DFT results

transition-state theory on optB88-vdW//r2SCAN+rVV10 (no better than guessing on published processes) run on bare Ru(0001) versus amorphous Al2O3 with 7.2 OH per nm², initial uptake of (2,4-dimethylpentadienyl)(ethylcyclopentadienyl)ruthenium with no inhibitor, precursor at 10 Pa (remark: r2SCAN+rVV10 missed its lab check on sticking probabilities; first steps on ideal surfaces, not a film's selectivity; one patch of a glass that a learned potential made; the limits are for a further step that takes 1 s or no time; the slab has a lower form; this approach missed its lab check on selectivity; uptake on Ru(0001) may be too high) finished: log10 uptake-rate ratio, Ru(0001) over Al2O3, at 150 °C (lower bound) = 0.0, upper limit of the log10 uptake-rate ratio Ru(0001)/Al2O3 at 150 °C = 5.5